[r²SCAN+U] Sr₂MnMoO₆ (#14): average self-force constant of Sr = 104 N/m, average self-force constant of Mn = 142 N/m, average self-force constant of Mo = 524 N/m, average self-force constant of O = 174 N/m
[r²SCAN+rVV10] GeAsSe (Pnna): average self-force constant of Ge = 202 N/m, average self-force constant of As = 147 N/m, average self-force constant of Se = 127 N/m
[DFT (r2SCAN)] KLiZnO₂ (#12): average self-force constant of K = 48 N/m, average self-force constant of Li = 97 N/m, average self-force constant of Zn = 180 N/m, average self-force constant of O = 148 N/m
[DFT (r2SCAN)] K₂S₂O₇ (#15): average self-force constant of K = 39 N/m, average self-force constant of S = 1249 N/m, average self-force constant of O = 380 N/m